compound; space group; system; theory; remark; result
surface reaction CCHCHCHCC_ads → CCHCHCHC_ads + C_ads over Ir(211); -; -; r2SCAN+rVV10//rev-vdW-DF2; not checked against measurements; reaction energy (each species adsorbed separately) -0.20 eV
monoclinic HfO2; -; Hf_i, N↑ − N↓ equivalent to 0 μB at q = +2 and 1 μB at q = +1; DD-r2SCAN; "a lower electronic state was found; such values missed their lab check"; "relaxation energy (charge +2, from the geometry of charge +1) 0.84 eV; Huang Rhys factor (charge +2, from the geometry of charge +1) 24; effective phonon energy (charge +2, along the +2/+1 configuration coordinate) 27 meV; relaxation energy (charge +1, from the geometry of charge +2) 0.83 eV; Huang Rhys factor (charge +1, from the geometry of charge +2) 23; effective phonon energy (charge +1, along the +2/+1 configuration coordinate) 27 meV"
a-InGaZnO4 obtained at a quenching rate of 3 K ps⁻¹; -; "O atom (bonded to 1 In, 1 Ga and 2 Zn; 3.40 Å from the defect) at interstitial H (charge -1; as a hydroxyl; nearest metals In at 2.5 Å, In at 2.5 Å, In at 2.7 Å, Zn at 2.8 Å and Zn at 2.8 Å)"; LAK on r2SCAN geometries; "such values missed their lab check; a learned potential made the glass; it may ionize in a larger cell; metals trap two of the electrons, and in HSE06 such forms are almost never as stable as charge +1; includes a lasting rearrangement of the glass"; quadrupole coupling C_Q of ¹⁷O 3.43 MHz
amorphous indium gallium zinc oxide with an atomic ratio of In:Ga:Zn = 5:1:6; -; "hydroxyl's O at interstitial H (charge -1; with two electrons trapped on metals)"; LAK on r2SCAN geometries; "such values missed their lab check; a learned potential made the glass; most sites may ionize in a larger cell; some sites aren't minima in HSE06; most sites include a lasting rearrangement of the glass; most sites are probably less stable than at charge +1"; "size of the quadrupole coupling C_Q of ¹⁷O (mean over 16 sites) 5.50 MHz; size of the quadrupole coupling C_Q of ¹⁷O (lowest of 16 sites) 3.11 MHz; size of the quadrupole coupling C_Q of ¹⁷O (highest of 16 sites) 7.01 MHz; scatter (1σ) of the size of the quadrupole coupling C_Q of ¹⁷O (over 16 sites) 1.15 MHz; size of the quadrupole coupling C_Q of ¹⁷O (mean over the 4 sites where it's bonded to 2 In and 1 Zn) 5.51 MHz; size of the quadrupole coupling C_Q of ¹⁷O (mean over the 5 sites where it's bonded to 1 In and 1 Zn) 5.68 MHz"
the gas-phase dissociation ZnCl → Zn + Cl; -; -; B2GP-PLYP-D3(BJ)//ωB97X-D3(BJ); not checked against measurements; bond dissociation energy at 0 K 2.10 eV
rock salt HfN; No. 225; r²SCAN geometry; LAK + Boltzmann transport with a constant relaxation time; the same calculation in r2SCAN missed its lab check on Hall coefficients for a constant mean free path; ordinary weak-field Hall coefficient at 295 K (negative if electron-like) -1.23 ×10⁻¹⁰ m³/C
ZnEt2 adsorbed on bare α-Al2O3(0001); -; coverage 0.73 × 10¹⁴ cm⁻², molecular state; RPA+rSE@PBEsol//r2SCAN+rVV10; "not checked against measurements; at best metastable, as a reacted form is lower in r2SCAN+rVV10"; adsorption energy (negative if bound) -2.09 eV
bare Ru(0001); -; "reaction Hf(MeCp)2Me(OMe) → C14H19HfO* + H* (by C-H scission; Hf(MeCp)2Me(OMe) = methoxo(methyl)bis(methylcyclopentadienyl)hafnium) at a full inhibitor layer of butanal (bound by butanal → C4H7O* + ½ H2; 3.8 per nm²), 1.57 nm² cell"; r2SCAN+rVV10; the inhibitors move aside, over an unknown barrier; "reacting C-H distance at the transition state 1.84 Å; reacting H-Ru distance at the transition state 1.71 Å; reacting C-Ru distance at the transition state 2.44 Å"
oxidation of the Si–Si bond in the silicon cluster model Si(SiH3)2F–SiH3 by aqueous peracetic acid; -; stepwise oxidation mechanism, 3 additional explicit waters, etchant concentration 1 mol/L; ωB97M-V/SMD//B3LYP-D4; "this method missed its lab check; in ωB97M-V/SMD it lies below a neighboring minimum, so is no barrier from that side"; Gibbs energy of the first transition state relative to the separated reactants (Si-O forms and 2 H transfers, 25 °C) 43.7 kJ/mol
TiO2:Er (α-PbO2 structure, 2 Er_Ti and 1 V_O in the 8-f.u. cell); -; stress-free, lowest-energy arrangement identified; LDA; "the same calculation in r2SCAN+rVV10 missed its lab check; the α-PbO2-type cell is probably only metastable; the α-PbO2-type cell is partly reconstructed; these methods wrongly put other TiO2 phases below rutile; the α-PbO2-type cell's phonons weren't tested"; energy relative to the rutile phase -123.9 meV per formula unit
gaseous SbFCl2; -; name: dichlorofluoroantimony; ωB97M-V//ωB97X-D3(BJ); -; "Sb 5p share of the extra electron's orbital in the relaxed anion 78 %; Cl 3p share of the extra electron's orbital in the relaxed anion 15 %; F 2p share of the extra electron's orbital in the relaxed anion 4 %; root-mean-square radius of the extra electron's orbital in the relaxed anion 1.9 Å"
tetragonal P42/nmc HfO2 with Cd substituting 9.38% of the cation sites and charge-compensating vacancies on 4.69% of the O sites; -; stress-free, Hf29Cd3O61 SQS supercell, one configuration; LDA; "the same calculation in r2SCAN+rVV10 missed its lab check; the tetragonal cell is distorted, and is tetragonal only on average; linear only in small fields"; "mean static permittivity (at fixed strain) 27.9; lowest principal static permittivity (at fixed strain) 23.7; middle principal static permittivity (at fixed strain) 27.9; highest principal static permittivity (at fixed strain) 32.0"
α-AlF3(01-12) with an added AlF3 monomer; -; "ligand transfer F* + BCl3 → Cl* + BFCl2, which hands Cl to the added Al atom (originally bonded to 5 F; already with 2 Cl in place of as many F), 1.92 nm² slab cell"; rev-vdW-DF2//r2SCAN+rVV10; "r2SCAN+rVV10 missed its lab check on barriers; a higher saddle may lie on the way; other bonds change too; the barrier may be largely the molecule's release from another site"; reverse barrier (from the adsorbed products) 0.40 eV
Si-I; -; Au_Si, N↑ − N↓ equivalent to 1 μB at q = 0 and 0 μB at q = -1; HISS + one-dimensional multiphonon theory with HSE06 coupling; "the spin is unsure; a lower electronic state was found; from an extrapolated curve; other routes probably dominate; such values missed their lab check badly, and real capture can be far faster"; direct multiphonon capture cross-section at 300 K (hole capture at charge -1) 9.7e-21 cm²
hexagonal close-packed Ti; -; Cu_Ti–V_Ti center, in the most stable geometry along its diffusion pathway; PBEsol; "a rival form or path lies close; this method missed its lab check"; relaxation volume -12.8 Å³
clean TiN(100) surface; -; "reaction [C4H10O3Si]H* + MoO2Cl2 → [C4H10O3Si]MoOCl2(OH)* at a full inhibitor layer of butyltrihydroxysilane (bound by Si(nBu)(OH)3 → SiC4H11O3* + ½ H2; 5.6 per nm²), less one molecule per cell,, in-plane cell area 1.78 nm²"; r2SCAN+rVV10; not checked against measurements; reaction energy (from the separated reactants to the adsorbed products) -2.05 eV
gas-phase reaction GeFCl3 → GeCl3 + F; -; -; a collision-limit estimate on r2SCAN-D4//PBE0-D3(BJ); not checked against measurements; "log10 of an upper bound on the high-pressure rate constant in s⁻¹ (200 °C) -36.2; log10 of an upper bound on the high-pressure rate constant in s⁻¹ (300 °C) -26.8; log10 of an upper bound on the high-pressure rate constant in s⁻¹ (400 °C) -20.2"
RhSi3Y2; No. 194; r²SCAN geometry; r2SCAN; -; "product ρλ of resistivity and mean free path (constant mean free path, along a) 33.8 ×10⁻¹⁶ Ω m²; product ρλ of resistivity and mean free path (constant mean free path, along c) 25.7 ×10⁻¹⁶ Ω m²; product ρλ of resistivity and mean free path (constant mean free path, from the conductivity's mean over directions) 30.6 ×10⁻¹⁶ Ω m²"
NiCl2* + SiCl3* → NiCl* + SiCl4* step on the (111) surface of NiSi with mixed Ni/Si termination; -; -; r2SCAN+rVV10//rev-vdW-DF2; "the same calculation in rev-vdW-DF2 missed its lab check; a lower minimum lies just before the saddle; further bonds break past the saddle; the top lies below the separated reactants or products"; activation barrier from the separately adsorbed reactants 0.50 eV
gas-phase reaction InCl2(NHEt) → InCl2(NH2) + C2H4; -; -; transition-state theory on ωB97M-V; not checked against measurements; "log10 of the high-pressure rate constant in s⁻¹ (200 °C) -18.0; log10 of the high-pressure rate constant in s⁻¹ (300 °C) -12.5; log10 of the high-pressure rate constant in s⁻¹ (400 °C) -8.7"
4H-CSi; No. 186; Mg_i, 4H polytype, charge state +2; HSE06; from a small supercell, whose images affect the defect strongly; "distance from Mg to Si (the 4th to 6th nearest Si) 2.46 Å; stretching force constant between Mg and Si (the 4th to 6th nearest Si) 6.8 eV/Å²"
wurtzite AlN; No. 186; V_N, charge 0, spin 1/2, about Cs symmetry, nucleus: Al with 3 N at 1.88 to 1.90 Å, with the most spin; HSE06; -; "quadrupole coupling eQVzz/h of ²⁷Al 8.66 MHz; field-gradient asymmetry η 0.58; net spin on the atom (in its Voronoi cell) 0.172 electrons; net s spin on the atom (in its PAW sphere) 0.021 electrons; net p spin on the atom (in its PAW sphere) 0.035 electrons; net d spin on the atom (in its PAW sphere) 0.008 electrons"
dissociative electron attachment to gas-phase FeCl(CO) yielding Fe(CO)⁻ + Cl; -; -; B2GP-PLYP-D3(BJ)//ωB97X-D3(BJ); "not checked against measurements; spin-contaminated"; thermochemical threshold energy at 0 K 3.68 eV
slab of GaN(10-10) with one OH adsorbed at each top-layer Ga site and one H at each top-layer N site; -; etch step *Ga + *OH + HCl(g) + H2O(g) → *Ga-Cl + H2O(g) + H2O(g) (HCl turning OH into H2O, with H2O as the proton's relay), A_cell = 0.99 nm²; r2SCAN+rVV10; -; "highest occupied level of the slab (before the step, relative to vacuum) -6.52 eV; lowest unoccupied level of the slab (before the step, relative to vacuum) -3.64 eV; change in the cell's outward dipole (at the transition state, from the surface before the step) 0.28 e Å"
cubic In2O3 (Ia-3) doped with 1.9×10²¹ cm⁻³ Hf (6.25% of the In sites); -; periodic supercell, dopant charge state q = 0, site next to 6 O, undoped r2SCAN cell parameters, site point group 2, SOC not included; TASK on r2SCAN geometries; "the same calculation in HSE06 missed its lab check; another form is close in energy, and other methods may prefer it"; "rise of the absorption edge (undoped host with as many electrons in rigid bands) 1.623 eV; optical effective mass (undoped host with as many electrons in rigid bands) 0.461 m_e; unscreened plasma energy (undoped host with as many electrons in rigid bands) 2.39 eV"
fcc La; -; r²SCAN geometry; r2SCAN + Boltzmann transport with a constant mean free path; "this method missed its lab check; the structure isn't fully relaxed; the lattice has imaginary phonons at 295 K in one or more functionals"; ordinary weak-field Hall coefficient at 295 K (negative if electron-like) -0.119 ×10⁻¹⁰ m³/C
α-cristobalite SiO2(101) with 4.9 single silanols per nm²; -; "band of the rock of CH3 bonded to Si (the 2nd highest in wavenumber of 4 such; one mode per cell) at the reacting site after the step O-H* + SiMe3Cl → O-SiMe2Cl* + CH4, 1.6 nm² cell"; rev-vdW-DF2; "not checked against measurements; the product may have lower forms"; infrared intensity (per cell, field normal to the surface) 4.4 km/mol
LiO3Ta; No. 161; structure type LiNbO3, tensile axis ∥ [10-11], other σij = 0; r2SCAN; -; "strain energy (at 1% tensile strain) 0.7 meV/atom; strain energy (at 2.5% tensile strain) 4.6 meV/atom; strain energy (at 5% tensile strain) 17.5 meV/atom; strain energy (at 7.5% tensile strain) 36.7 meV/atom; strain energy (at 8.8% tensile strain) 47.5 meV/atom; strain energy (at 10% tensile strain) 58.5 meV/atom"
the reaction CH2C(CH)O* → CH2C(C)O* + H* on Pt(111); -; -; harmonic transition-state theory on RPBE//rev-vdW-DF2; -; "log10 of the forward rate constant in s⁻¹ (200 °C) 8.2; log10 of the forward rate constant in s⁻¹ (300 °C) 9.1; log10 of the forward rate constant in s⁻¹ (400 °C) 9.7; log10 of the backward rate constant in s⁻¹ (300 °C, per site at unit coverages) 7.9"
HfO4Zr; No. 7; N_i, polar orthorhombic phase, Hf and Zr in alternate (001) planes, charge -2, spin 1/2, about C1 symmetry, nucleus: Zr with 7 O at 2.08 to 2.49 Å and 1 N at 2.27 Å, 2.27 Å from the atom with the most spin; HSE06; "this charge is never the stable one; the isotropic part is numerically unsure by about 3 MHz; the isotropic part lacks core polarization"; isotropic ⁹¹Zr hyperfine coupling a 10.0 MHz
the aqueous cleavage of the Si-C bond of Si(CH3)3-CH3 (a cluster model of a low-k organosilicate) by acid hydrolysis with H3O⁺; -; 3 further explicit waters, etchant at 1 mol/L, dissociative path; ωB97M-V/SMD//B3LYP-D4; "this method missed its lab check; probably too high, as the hydronium must stay beside the bond"; "Gibbs energy barrier at 25 °C (largest rise from the reactants or any minimum reached first) 155.8 kJ/mol; log10 of the Eyring rate per bond in s⁻¹ (25 °C, 1 mol/L of etchant) -14.5; log10 of the second-order Eyring rate constant per bond in L mol⁻¹ s⁻¹ (25 °C, dilute limit) -14.5"
gaseous CHCl2I; -; name: dichloroiodomethane; ωB97X-D3(BJ); -; H-C-I angle 107 degrees